Relaxed structures from a DFT study of B on Ga's site at the As core of the perfect 60° dislocation in GaAs (F-43m)

They can include metastable forms and reference structures, such as a clean host or a free molecule. Learned potentials proposed many of the starting structures, and made any amorphous part.

The defect in the dipole's cell (As288BGa287, charge -2), relaxed in r2SCAN:
576
Lattice="18.9511 -19.7375 -0.8986 22.6495 19.7375 0.508 0 0 16.0337" pbc="T T T"
As 24.818 -0.431 -0.235
As 23.013 -3.711 0.001
Ga 18.335 -2.881 -0.01
Ga 25.321 -2.871 0.001
Ga 23.182 -6.175 0.135
As 16.101 -3.759 0.079
As 20.642 -16.857 0.207
Ga 23.02 -16.028 0.204
As 23.188 -13.562 0.232
Ga 25.556 -12.779 0.25
As 25.608 -10.287 0.226
Ga 20.927 -9.453 0.218
As 20.873 -6.993 0.158
As 27.959 -6.926 0.201
Ga 16.267 -6.198 0.223
As 30.345 -3.438 0.175
Ga 16.12 -16.031 0.266
As 16.274 -13.577 0.326
Ga 18.578 -12.739 0.264
As 18.621 -10.284 0.264
Ga 27.954 -9.443 0.269
Ga 30.302 -5.986 0.279
Ga 14.067 -9.48 0.387
As 14.011 -7.059 0.39
As 11.129 -0.605 0.392
As 11.783 -10.287 0.513
Ga 11.571 -2.99 0.503
Ga 32.883 -2.737 0.498
As 7.167 -7.04 0.735
Ga 9.452 -6.278 0.687
As 40.436 -0.431 0.661
As 33.523 -0.315 0.723
Ga 35.924 0.446 0.677
As 36.464 2.873 0.835
Ga 5.254 -2.86 0.921
As 9.358 -3.881 1.003
Ga 1.198 0.446 1.048
Ga 32.131 3.964 1.012
Ga 34.438 7.043 0.961
As 5.689 -0.435 1.065
Ga 8.113 0.245 1.089
As 32.127 6.357 1.067
As 8.818 2.67 1.16
As 29.893 3.116 1.168
Ga 29.818 10.289 1.173
Ga 11.349 3.426 1.278
As 11.314 5.984 1.253
Ga 13.648 6.917 1.335
Ga 27.561 7.088 1.257
As 13.659 9.439 1.28
As 27.525 9.51 1.269
Ga 25.449 3.745 1.412
As 18.408 6.151 1.413
As 25.315 6.193 1.358
Ga 20.714 6.985 1.409
As 20.677 9.447 1.383
Ga 16.003 10.271 1.354
Ga 22.981 10.288 1.36
As 23.043 12.745 1.39
As 16.07 12.758 1.358
Ga 18.429 13.561 1.401
Ga 25.348 13.599 1.355
As 14.441 -0.549 1.536
As 16.254 2.832 1.467
As 23.213 2.862 1.506
Ga 18.557 3.685 1.495
As 18.636 16.025 1.46
As 25.57 16.045 1.454
Ga 21.009 16.868 1.471
As 21.359 -0.442 1.745
Ga 16.669 0.385 1.666
Ga 23.616 0.419 1.729
As 28.273 -0.356 1.772
As 19.514 -3.717 2.02
As 26.605 -3.657 2.048
Ga 21.793 -2.883 1.978
Ga 30.281 0.885 2.031
Ga 14.942 -2.929 2.063
Ga 28.955 -2.765 2.115
Ga 19.533 -16.021 2.22
Ga 22.038 -12.736 2.238
As 22.092 -10.271 2.225
Ga 24.425 -9.46 2.22
As 17.42 -7.014 2.227
As 24.39 -6.984 2.155
Ga 19.698 -6.171 2.155
Ga 26.718 -6.137 2.18
As 17.199 -16.879 2.257
As 19.707 -13.563 2.261
Ga 15.176 -12.729 2.346
As 29.121 -10.326 2.292
Ga 17.481 -9.46 2.276
As 31.48 -6.889 2.313
As 15.196 -10.294 2.377
Ga 12.873 -6.274 2.414
As 12.768 -3.863 2.405
Ga 10.638 -9.525 2.539
Ga 33.858 -6.119 2.457
As 34.029 -3.639 2.507
As 10.617 -7.129 2.603
Ga 36.462 -2.86 2.572
As 36.987 -0.428 2.671
Ga 39.358 0.423 2.675
Ga 6.136 -6.137 2.763
B 8.473 -3.126 2.847
Ga 32.57 0.716 2.768
As 6.443 -3.688 2.86
Ga 35.456 3.787 2.862
As 35.534 6.213 2.946
As 8.938 -1.02 3.05
As 2.271 -0.409 3.046
As 33.166 3.079 2.984
Ga 4.643 0.438 3.076
As 5.197 2.861 3.104
Ga 7.648 3.599 3.133
Ga 30.992 7.115 3.096
Ga 28.763 3.909 3.187
As 7.762 6.093 3.158
As 28.712 6.32 3.243
Ga 10.14 6.882 3.234
As 30.964 9.517 3.152
As 12.667 2.682 3.312
Ga 12.489 10.32 3.264
Ga 26.417 10.344 3.289
As 26.477 12.79 3.336
Ga 13.099 0.205 3.403
As 26.598 2.914 3.421
Ga 14.984 3.623 3.43
As 14.876 6.11 3.361
As 21.89 6.167 3.417
Ga 17.204 6.961 3.403
Ga 24.17 7.022 3.366
As 17.183 9.439 3.366
As 24.133 9.477 3.353
Ga 19.511 10.265 3.386
As 19.579 12.731 3.402
Ga 21.908 13.57 3.4
Ga 24.449 16.894 3.445
As 19.769 2.859 3.523
Ga 22.044 3.707 3.496
As 22.115 16.027 3.464
As 17.893 -0.446 3.715
Ga 20.155 0.41 3.71
Ga 27.046 0.494 3.726
As 24.818 -0.432 3.774
As 23.012 -3.712 4.011
Ga 18.331 -2.879 4.005
Ga 25.32 -2.872 4.011
Ga 23.182 -6.175 4.144
As 16.093 -3.753 4.094
As 20.642 -16.857 4.216
Ga 23.02 -16.027 4.212
As 23.188 -13.562 4.241
As 25.608 -10.287 4.234
Ga 20.927 -9.453 4.228
As 20.872 -6.993 4.168
As 27.959 -6.926 4.209
Ga 16.267 -6.193 4.232
As 30.345 -3.438 4.184
Ga 16.12 -16.031 4.276
As 16.274 -13.577 4.336
Ga 25.556 -12.779 4.257
Ga 18.577 -12.739 4.274
As 18.621 -10.284 4.275
Ga 27.954 -9.444 4.277
Ga 30.302 -5.987 4.288
As 11.058 -0.705 4.316
Ga 14.066 -9.481 4.398
As 14.012 -7.06 4.403
Ga 11.613 -3.052 4.4
As 11.78 -10.283 4.525
As 9.375 -3.931 4.54
Ga 32.883 -2.737 4.507
Ga 9.451 -6.333 4.598
As 7.158 -7.055 4.741
As 40.435 -0.431 4.67
As 33.523 -0.316 4.732
Ga 35.924 0.445 4.686
Ga 5.249 -2.855 4.849
As 36.463 2.873 4.845
Ga 8.145 0.244 5.025
Ga 32.131 3.964 5.021
Ga 34.438 7.046 4.975
As 5.708 -0.437 5.08
Ga 1.199 0.446 5.056
As 8.823 2.678 5.112
As 32.127 6.357 5.076
As 29.893 3.116 5.177
Ga 29.811 10.277 5.178
Ga 11.351 3.431 5.274
As 11.314 5.986 5.258
Ga 13.649 6.917 5.341
Ga 27.558 7.082 5.263
As 13.659 9.439 5.287
As 27.52 9.502 5.277
Ga 25.348 13.601 5.349
Ga 25.448 3.742 5.42
As 18.407 6.149 5.42
As 25.312 6.19 5.366
Ga 20.713 6.983 5.416
As 20.676 9.446 5.389
Ga 16.003 10.271 5.362
Ga 22.98 10.288 5.364
As 23.043 12.745 5.391
As 16.07 12.758 5.365
Ga 18.429 13.561 5.409
As 25.566 16.048 5.407
As 14.414 -0.545 5.535
As 16.251 2.83 5.475
As 23.211 2.86 5.514
Ga 18.554 3.682 5.503
As 18.636 16.024 5.469
Ga 21.008 16.869 5.479
Ga 16.652 0.38 5.664
Ga 23.615 0.417 5.737
As 21.358 -0.443 5.752
As 28.273 -0.356 5.78
As 19.513 -3.717 6.03
Ga 21.791 -2.884 5.988
Ga 30.28 0.885 6.04
As 26.604 -3.658 6.058
Ga 14.889 -2.928 6.064
Ga 28.955 -2.765 6.124
Ga 19.533 -16.022 6.23
Ga 22.038 -12.736 6.247
As 22.091 -10.271 6.234
Ga 24.425 -9.46 6.229
As 17.417 -7.012 6.237
As 24.39 -6.984 6.164
Ga 19.696 -6.172 6.165
Ga 26.718 -6.137 6.189
As 17.199 -16.878 6.267
As 19.707 -13.563 6.271
As 29.121 -10.326 6.299
Ga 17.479 -9.459 6.285
As 31.481 -6.889 6.321
Ga 15.175 -12.729 6.357
As 15.194 -10.293 6.388
Ga 12.863 -6.268 6.422
As 12.703 -3.861 6.401
Ga 10.624 -9.488 6.538
Ga 33.859 -6.119 6.465
As 34.03 -3.639 6.515
As 10.591 -7.08 6.587
Ga 36.462 -2.86 6.581
Ga 8.468 -3.106 6.724
As 36.986 -0.428 6.681
Ga 39.358 0.423 6.684
Ga 6.076 -6.204 6.769
Ga 32.57 0.716 6.777
As 6.166 -3.775 6.862
Ga 35.455 3.787 6.871
As 33.165 3.079 6.993
As 35.534 6.214 6.957
As 9.047 -0.744 7.088
As 2.28 -0.411 7.05
Ga 4.65 0.437 7.083
As 5.203 2.859 7.11
Ga 7.658 3.579 7.123
Ga 30.992 7.118 7.104
Ga 28.762 3.911 7.195
As 7.766 6.081 7.158
Ga 10.14 6.881 7.24
As 30.961 9.521 7.16
As 12.671 2.701 7.319
As 28.712 6.322 7.251
Ga 12.49 10.32 7.271
Ga 26.393 10.313 7.297
As 26.428 12.748 7.342
Ga 13.146 0.236 7.438
As 26.598 2.914 7.429
Ga 14.988 3.635 7.438
As 14.88 6.119 7.369
As 21.882 6.158 7.425
Ga 17.208 6.966 7.411
Ga 24.161 7.008 7.375
As 17.185 9.442 7.374
As 24.114 9.458 7.361
Ga 19.513 10.267 7.393
As 19.583 12.732 7.408
Ga 21.912 13.571 7.404
Ga 24.476 16.892 7.433
As 19.765 2.854 7.531
Ga 22.04 3.7 7.504
As 22.131 16.028 7.463
As 17.883 -0.447 7.718
Ga 20.148 0.406 7.714
Ga 27.046 0.494 7.735
As 24.817 -0.432 7.782
As 23.01 -3.713 8.021
Ga 18.312 -2.881 8.006
Ga 25.319 -2.872 8.02
As 16.069 -3.751 8.091
As 20.647 -16.861 8.223
Ga 23.026 -16.029 8.22
As 23.19 -13.564 8.248
As 25.61 -10.291 8.24
Ga 20.925 -9.453 8.237
As 20.871 -6.993 8.177
As 27.96 -6.926 8.217
Ga 16.256 -6.19 8.238
Ga 23.181 -6.177 8.153
As 30.347 -3.438 8.193
Ga 16.12 -16.03 8.286
As 16.272 -13.575 8.347
Ga 25.559 -12.784 8.259
Ga 18.577 -12.738 8.283
As 18.619 -10.283 8.285
Ga 27.955 -9.444 8.284
Ga 30.303 -5.986 8.296
Ga 14.059 -9.476 8.406
As 14.001 -7.054 8.412
Ga 11.631 -3.019 8.442
As 11.132 -0.646 8.388
As 11.769 -10.266 8.523
Ga 32.885 -2.737 8.517
Ga 9.472 -6.361 8.644
As 7.162 -7.048 8.749
As 9.454 -3.982 8.731
As 40.44 -0.433 8.676
As 33.524 -0.315 8.742
Ga 35.924 0.447 8.696
Ga 5.181 -2.854 8.895
As 36.462 2.876 8.856
Ga 32.13 3.967 9.029
Ga 34.433 7.059 8.977
As 5.713 -0.441 9.086
Ga 8.137 0.321 9.073
Ga 1.204 0.441 9.062
As 8.824 2.73 9.146
As 32.125 6.359 9.085
As 29.892 3.118 9.185
Ga 29.81 10.283 9.188
Ga 11.358 3.446 9.287
As 11.317 5.997 9.267
Ga 27.558 7.081 9.272
As 13.661 9.444 9.296
As 27.519 9.501 9.286
Ga 25.448 3.74 9.429
As 18.407 6.15 9.429
As 25.311 6.188 9.374
Ga 13.652 6.924 9.351
Ga 20.712 6.982 9.425
As 20.672 9.444 9.398
Ga 16.006 10.273 9.37
Ga 22.975 10.284 9.374
As 23.033 12.741 9.402
As 16.072 12.76 9.373
Ga 18.432 13.561 9.416
Ga 25.335 13.593 9.364
As 25.516 16.044 9.439
As 16.253 2.834 9.484
As 23.21 2.858 9.523
Ga 18.556 3.684 9.512
As 18.643 16.024 9.473
Ga 21.018 16.867 9.48
As 14.44 -0.542 9.56
Ga 16.67 0.386 9.681
Ga 23.613 0.415 9.744
As 21.355 -0.444 9.758
As 28.274 -0.356 9.788
As 19.499 -3.716 10.035
Ga 21.781 -2.885 9.993
Ga 30.281 0.887 10.048
As 26.606 -3.658 10.065
Ga 14.916 -2.928 10.091
Ga 28.956 -2.765 10.132
Ga 19.537 -16.025 10.237
As 22.093 -10.272 10.241
Ga 24.428 -9.466 10.237
As 17.409 -7.009 10.244
As 24.391 -6.988 10.172
Ga 19.69 -6.17 10.172
Ga 26.718 -6.138 10.197
As 17.202 -16.881 10.273
As 19.71 -13.566 10.277
Ga 22.041 -12.737 10.254
As 29.123 -10.322 10.309
Ga 17.474 -9.455 10.293
As 31.483 -6.887 10.33
Ga 15.171 -12.723 10.365
As 15.187 -10.286 10.398
Ga 12.863 -6.257 10.437
As 12.731 -3.846 10.433
Ga 33.862 -6.118 10.474
As 34.036 -3.638 10.524
Ga 10.633 -9.508 10.564
As 10.606 -7.11 10.627
Ga 36.472 -2.862 10.589
As 36.99 -0.429 10.688
Ga 39.361 0.42 10.69
Ga 6.075 -6.207 10.778
Ga 8.464 -3.097 10.821
Ga 32.57 0.718 10.785
As 6.164 -3.778 10.875
Ga 35.452 3.798 10.879
As 33.164 3.082 11.002
As 35.527 6.228 10.965
As 9.05 -0.731 11.105
As 2.278 -0.413 11.061
Ga 4.653 0.436 11.089
As 5.206 2.861 11.12
Ga 7.654 3.611 11.15
Ga 30.99 7.119 11.113
Ga 28.762 3.91 11.204
As 7.764 6.102 11.175
As 30.962 9.521 11.17
As 12.672 2.706 11.329
As 28.711 6.32 11.261
Ga 10.143 6.888 11.252
Ga 12.492 10.324 11.281
Ga 26.392 10.311 11.306
Ga 13.142 0.239 11.443
As 26.597 2.914 11.438
Ga 14.989 3.636 11.447
As 14.88 6.121 11.378
As 21.883 6.159 11.434
Ga 17.207 6.966 11.42
Ga 24.161 7.007 11.383
As 17.184 9.442 11.383
As 24.113 9.458 11.371
Ga 19.511 10.266 11.403
As 19.578 12.731 11.419
As 26.427 12.746 11.352
Ga 21.906 13.568 11.417
As 19.766 2.855 11.54
Ga 22.041 3.701 11.513
As 22.111 16.025 11.481
Ga 24.443 16.893 11.462
As 17.893 -0.446 11.732
Ga 20.155 0.407 11.726
Ga 27.045 0.494 11.742
As 24.816 -0.432 11.789
As 23.01 -3.713 12.023
Ga 18.317 -2.881 12.024
Ga 25.319 -2.872 12.025
As 16.074 -3.75 12.122
As 20.647 -16.861 12.233
Ga 23.025 -16.029 12.229
Ga 20.926 -9.454 12.243
As 20.871 -6.993 12.182
As 27.96 -6.926 12.226
Ga 23.181 -6.177 12.158
As 30.347 -3.437 12.2
Ga 16.121 -16.032 12.29
As 23.19 -13.564 12.258
Ga 25.56 -12.785 12.281
Ga 18.577 -12.739 12.288
As 18.62 -10.284 12.288
As 25.61 -10.291 12.254
Ga 27.955 -9.444 12.295
Ga 16.257 -6.189 12.252
Ga 30.303 -5.986 12.305
As 16.274 -13.577 12.35
Ga 14.057 -9.467 12.42
As 13.998 -7.043 12.431
As 11.134 -0.639 12.409
Ga 11.629 -3.016 12.469
Ga 32.886 -2.737 12.522
As 11.769 -10.262 12.557
Ga 9.473 -6.352 12.666
As 40.438 -0.432 12.687
As 33.525 -0.315 12.748
Ga 35.925 0.447 12.7
As 7.164 -7.045 12.759
As 9.454 -3.974 12.823
Ga 5.181 -2.854 12.905
As 36.463 2.875 12.857
Ga 32.13 3.968 13.039
Ga 34.433 7.063 12.997
As 5.709 -0.44 13.096
Ga 8.129 0.327 13.085
Ga 1.2 0.441 13.071
As 32.125 6.362 13.094
As 8.823 2.733 13.16
As 29.892 3.12 13.195
Ga 29.812 10.286 13.197
Ga 11.359 3.447 13.298
As 11.317 5.998 13.277
Ga 27.559 7.083 13.282
As 13.661 9.444 13.305
As 27.52 9.503 13.294
Ga 25.449 3.742 13.437
As 18.407 6.15 13.438
As 25.313 6.189 13.383
Ga 13.652 6.924 13.36
Ga 20.712 6.982 13.434
As 20.672 9.444 13.408
Ga 16.006 10.273 13.38
Ga 22.976 10.284 13.383
As 23.034 12.741 13.412
As 16.072 12.76 13.384
Ga 18.432 13.561 13.428
Ga 25.336 13.594 13.374
As 16.253 2.833 13.493
As 23.212 2.86 13.531
Ga 18.556 3.684 13.521
As 18.644 16.024 13.489
As 25.516 16.044 13.452
Ga 21.02 16.866 13.505
As 14.442 -0.543 13.564
Ga 16.672 0.385 13.691
As 21.359 -0.443 13.769
As 28.273 -0.355 13.796
Ga 23.616 0.417 13.753
As 19.516 -3.718 14.041
Ga 21.794 -2.884 14
As 26.604 -3.657 14.072
Ga 14.896 -2.926 14.116
Ga 28.955 -2.764 14.139
Ga 30.28 0.887 14.055
Ga 19.534 -16.022 14.244
As 22.092 -10.271 14.249
Ga 24.425 -9.46 14.245
As 17.418 -7.014 14.25
As 24.39 -6.983 14.179
Ga 19.697 -6.172 14.179
Ga 26.718 -6.136 14.205
As 17.2 -16.879 14.281
As 19.708 -13.563 14.284
Ga 22.039 -12.736 14.263
As 29.121 -10.326 14.318
Ga 17.48 -9.46 14.299
As 31.481 -6.889 14.339
Ga 15.176 -12.729 14.37
As 15.195 -10.294 14.4
Ga 12.855 -6.239 14.455
Ga 33.859 -6.119 14.483
As 12.697 -3.826 14.485
As 34.03 -3.639 14.532
Ga 10.625 -9.476 14.591
Ga 36.462 -2.86 14.597
As 10.59 -7.066 14.673
As 36.987 -0.427 14.696
Ga 39.359 0.423 14.699
Ga 6.079 -6.202 14.788
Ga 32.57 0.716 14.792
As 6.165 -3.774 14.888
Ga 8.463 -3.09 14.924
Ga 35.456 3.786 14.884
As 33.166 3.079 15.008
As 35.535 6.212 14.969
As 9.048 -0.723 15.111
As 2.273 -0.41 15.071
Ga 4.64 0.439 15.093
As 5.202 2.859 15.13
Ga 30.993 7.123 15.123
Ga 7.657 3.579 15.179
Ga 28.763 3.914 15.213
As 7.766 6.081 15.193
As 30.963 9.527 15.18
As 12.672 2.704 15.339
As 28.713 6.325 15.27
Ga 10.14 6.882 15.264
Ga 12.49 10.321 15.29
Ga 26.395 10.314 15.314
Ga 13.147 0.236 15.445
As 26.599 2.917 15.447
As 14.881 6.121 15.387
As 21.884 6.16 15.443
Ga 17.208 6.967 15.429
Ga 24.162 7.01 15.392
As 17.186 9.443 15.392
As 24.115 9.46 15.38
Ga 19.514 10.267 15.413
As 19.583 12.733 15.43
As 26.43 12.749 15.362
Ga 21.913 13.571 15.429
As 19.767 2.856 15.548
Ga 14.988 3.637 15.456
Ga 22.042 3.702 15.521
As 22.134 16.027 15.501
Ga 24.48 16.89 15.493
As 17.894 -0.448 15.742
Ga 20.156 0.408 15.735
Ga 27.046 0.496 15.752
